First-principles data

Q: What does r²SCAN molecular dynamics give for a recoiling N atom in hexagonal AlN in P63mc (192-atom wurtzite supercell at 0 K, primary knock-on atom bound to 4 Al, impulse approx. 3° from [0001] and 69° from aiming at a bonded neighbour, launch line offset 0.2 Å from the Al atom 3.1 Å ahead)?
A: The highest kinetic energy reached by any atom except the primary knock-on atom after a recoil of 35.7 eV is 14.1 eV, the highest kinetic energy reached by any atom except the primary knock-on atom after a recoil of 42.8 eV is 19.3 eV, the highest kinetic energy reached by any atom except the primary knock-on atom after a recoil of 51.4 eV is 25.2 eV, the highest kinetic energy reached by any atom except the primary knock-on atom after a recoil of 61.6 eV is 32.6 eV, the highest kinetic energy reached by any atom except the primary knock-on atom after a recoil of 67.5 eV is 36.7 eV and the highest kinetic energy reached by any atom except the primary knock-on atom after a recoil of 74 eV is 41.6 eV.

Task: estimate the PBEsol on r²SCAN+rVV10 geometries result for a vacuum-separated ZrO2 (001) slab containing 6 cation planes and constructed from the non-centrosymmetric orthorhombic structure (space group Pca2_1) (polar axis c, each side gains 2 H2O for every 27 Å² cell, face names follow the film's polarization when cut) (remark: not checked against measurements).
Answer: energy of the uncleaved crystal above the bulk monoclinic phase (space group P21/c) 52.3 meV per cation

Task: estimate the LDA result for a two-dimensional NbOBr2 monolayer with the NbOI2-type lattice (at +4% strain along the metal-oxygen chain axis with the other axis held, relaxed from a polar start) (remark: the same calculation in r2SCAN+rVV10 missed its lab check).
Answer: polar displacement of the metals along the metal-oxygen chain axis 0.188 Å

Task: estimate the rev-vdW-DF2 result for a stack of MoS2, WS2 and WS2 (bottom to top) in AbA BaB CbC stacking (sites lettered from the bottom, anions in capitals, strained to a common lattice) (remark: not checked against measurements).
Answer: valence band edge referenced to the upper vacuum level -5.409 eV and energy of the conduction band bottom with the top-side vacuum level set to zero -4.335 eV